First-principles data

At the DFT-r2SCAN level, trigonal LiMgFe$_4$P$_4$ [P-3m1] shows a formation energy from the elements of -0.40 eV/atom.

At the r²SCAN+rVV10 level, monoclinic TlLuO$_2$Cl$_2$ [P2$_1$/m] shows a formation energy from the elements of -2.12 eV/atom.

At the DFT-HSE06 level, La2TeS2 [Pnma] shows a calculated smallest valence-to-conduction band separation at the same k-point of 0.84 eV.

At the DFT-r2SCAN level, rhombohedral PuNi$_2$Al [R-3m] shows a volume per atom of 15.7 Å3/atom.